First-principles data

| formula | space group | system | theory | remark | result | observed |
|---|---|---|---|---|---|---|
| Pt₁₆BiAs | C2/m | - | r2SCAN | - | min. optical phonon freq. at Γ (imag. as negative) -75.88 cm⁻¹ | - |
| IrRh2Fe3Co2 | Fmmm | - | PBEsol | - | formation energy from the elements 0.03 eV per atom | - |
| SrIr₂Si₂ | I4/mmm | under uniaxial strain of +3% in the [100] direction | vdW-DF-C09 | - | average DOS within approximately ±0.2 eV of the Fermi level 0.277 states/eV per atom; E_strain 10.87 meV atom⁻¹; applied uniaxial stress (σ > 0 for tension) 6.681 GPa | - |
| Mg₂Au₂Ga | Immm | - | r2SCAN | - | volume per atom 18.7 Å^3/atom | - |
| epsilon-Ti₂N | - | [110], [001] shear strain component = +3% | r2SCAN | - | mean nearest-neighbour (NN) spacing 2.060 Å; shortest N–neighbor distance in the first coordination shell 2.048 Å; longest N bond length in the first coordination shell 2.096 Å | - |
| CoNiSn₂ | P2₁/m | - | HSE06 | - | volume per atom 16.1 Å^3/atom | - |
| ordered Cd₀.₆Hg₀.₄S₀.₆Te₀.₄ | I4̄m2 | - | PBEsol | - | min. optical phonon freq. at Γ (imag. as negative) 17.17 cm⁻¹ | - |
| Cu₃ClI₂ | Imm2 | - | DD-r²SCANH | - | calculated minimum vertical band gap 2.664 eV | - |
| MgSnBr₆ | P312 | - | PBEsol | - | direction-averaged hole mass mh (harmonic mean) 0.485 m_e; G_VRH 15.24 GPa; Hill-averaged Young's modulus 39.22 GPa; stiffness matrix element C11 49.61 GPa; stiffness matrix element C12 20.79 GPa | - |
| ordered Ta₀.₇₅Nb₀.₂₅Ru | I4/mmm | - | PBEsol | - | volume per atom 15.5 Å^3/atom | - |
| V3Ge | Cmcm | - | PET-OMAD-S (machine-learned potential) | - | K0 179 GPa | V3Ge (Pm-3n): bulk modulus = 169.2 GPa (298 K, adiabatic) |
| MnCu4ZnAlGa | P4/mmm | - | r2SCAN | - | average DOS within approximately ±0.2 eV of the Fermi level 0.305 states/eV per atom; near-EF spin polarization -15.98 %; largest local magnetic moment (spin contribution) 3.691 Bohr magnetons | - |
| BaGe₂ | P6/mmm | - | PBEsol | doubtful | ⟨vF⟩ 5.040 10⁵ m/s | - |
| LuGeSi | Cmcm | - | PBEsol | - | min. optical phonon freq. at Γ (imag. as negative) 88.05 cm⁻¹ | - |
| C3H3N7S3 | P-1 | - | r²SCAN+rVV10 | - | volume per atom 13.3 Å^3/atom | - |
| Pb₂MgNSb | P4/mmm | - | OFR2 | - | average DOS within approximately ±0.2 eV of the Fermi level 0.328 states/eV per atom | - |
| ordered GaAs₀.₂Sb₀.₈ | I4̄ | (110) biaxial strain, ε∥ = +1.5%, ε⊥ = 0 | HSE06 | - | calculated minimum vertical band gap 0.494 eV; E_strain 4.592 meV atom⁻¹; mean in-plane stress σ∥ (positive = tensile) 1.903 GPa | unstrained GaAs0.2Sb0.8 (alloy, F-43m): band gap = 0.68 eV (polycrystal, 300 K, optical) |
| sigma-Ta2Al | P42/mnm | -0.5% uniaxial strain along [100] | r2SCAN | - | average DOS within approximately ±0.4 eV of the Fermi level 0.573 states/eV per atom; E_strain 0.395 meV atom⁻¹; applied uniaxial stress (σ > 0 for tension) -1.467 GPa | - |
| TiW₃Co₈ | P4̄m2 | - | HSE12 | - | calculated electronic band gap 0.00 eV | - |
| LiAgSc₂Se₄ | I4̄ | - | PBEsol | - | stiffness matrix element C13 38.65 GPa; stiffness matrix element C33 50.21 GPa; stiffness matrix element C44 10.14 GPa; ν (Hill average) 0.414; longitudinal wave speed cL in a polycrystal 3.506 km/s; shear sound speed (polycrystalline) 1.344 km/s | - |
| ordered MgTe₀.₂₅Se₀.₂₅S₂.₅ | P1̄ | at a pressure of 3 GPa | PET-MAD-S 1.6 (machine-learned potential) | - | volume per atom 20.2 Å^3/atom | - |
| Nb₄CoPtAl₆ | P3̄m1 | (0001) biaxial strain, ε∥ = -2.4%, ε⊥ = 0 | MACE-MPA-0 (machine-learned potential) | - | E_strain 24.05 meV atom⁻¹; mean in-plane stress σ∥ (positive = tensile) -11.23 GPa | - |
| YZnAl₄ | F4̄3m | - | r2SCAN | - | formation energy from the elements -0.13 eV per atom | - |
| MgPt₂ | Fd3̄m | - | EAM (force field) | - | volume per atom 16.6 Å^3/atom | - |
| SnPt₂Se₆ | C2/m | +1% axial strain along [010] at fixed cross-section | r²SCAN+D3(BJ) | doubtful: a control may not isolate what it is meant to, or may not be quite as described | calculated electronic band gap 0.65 eV | - |
| PbHg₄S₃Se₂ | I4mm | - | PET-OMAD-S (machine-learned potential) | - | min. optical phonon freq. at Γ (imag. as negative) 19.23 cm⁻¹ | - |
| In₂O₃ | Cmc2₁ | -3% biaxial strain parallel to (001) | HSEsol | doubtful | direction-averaged hole mass mh (harmonic mean) 2.363 m_e | - |
| ordered GeSe₀.₂₅Te₀.₇₅ | Cm | -3.6% biaxial strain parallel to (001) | SG4 | - | E_strain 14.37 meV atom⁻¹; mean in-plane stress σ∥ (positive = tensile) -2.910 GPa | - |
| Al₃BNP₃ | Cm | - | rSCAN | - | calculated electronic band gap 0.57 eV | - |
| AlB₆As₇ | R3 | - | PBEsol | - | calculated electronic band gap 1.06 eV | - |
| PtAlIn | P4/nmm | - | PBEsol | - | formation energy from the elements -0.67 eV per atom | - |
| Ta₂Si | I4/mmm | - | PBEsol | - | ΘD (elastic) 357.3 K | - |